Computed values

ωB97X-D3(BJ) gives gaseous LaCl3(NHMe2)⁺ (doublet, in loosely held pieces, cation of: trichloro(dimethylamine)lanthanum) a ZPE correction of 2.584 eV.